r²SCAN+rVV10 run on CrNbSe4S [P21/m], at 300 K finished: upper cut-off frequency enclosing 50% of the integrated spectral thermal conductivity κ(ω) for 100 nm grains = 65 cm-1, upper cut-off frequency enclosing 90% of the integrated spectral thermal conductivity κ(ω) for 100 nm grains = 130 cm-1